DFT results

A (1 0 0)-oriented surface of Cl2OTa in C2/m was studied in HSE06, with the vacuum from r²SCAN+rVV10, where its ionization potential from the HSE06 hybrid functional equals 6.37 eV and its depth of the HSE06 conduction band edge below the vacuum level at the most stable surface equals 4.54 eV.
The (010) surface of Al3AsSe3 in Cm was studied in HSE06, with the vacuum from r²SCAN+rVV10, where its ionization potential from the HSE06 hybrid functional equals 5.75 eV and its depth of the HSE06 conduction band edge below the vacuum level at the most stable surface equals 3.83 eV.
Within HSE06, with the vacuum from r²SCAN+rVV10, a (0 1 0)-oriented surface of β-NaFeO2-type GeN2Zn is found to have an ionization potential from the HSE06 hybrid functional of 6.83 eV and a depth of the HSE06 conduction band edge below the vacuum level at the most stable surface of 3.39 eV.
Within HSE06, with the vacuum from r²SCAN+rVV10, a (0 0 1)-oriented surface of I4InLiO12 in P-1 is found to have an ionization potential from the HSE06 hybrid functional of 7.73 eV and a depth of the HSE06 conduction band edge below the vacuum level at the most stable surface of 2.93 eV.
Within HSE06, with the vacuum from r²SCAN+rVV10, a (0 0 1)-oriented surface of Cl2F2Ti in I4/mmm is found to have an ionization potential from the HSE06 hybrid functional of 8.95 eV and a depth of the HSE06 conduction band minimum below the vacuum level of 6.35 eV.
Within HSE06, with the vacuum from r²SCAN+rVV10, a (0001)-oriented surface of N2W in P-6m2 is found to have an ionization potential from the HSE06 hybrid functional of 6.80 eV and a depth of the HSE06 conduction band edge below the vacuum level at the most stable surface of 5.13 eV.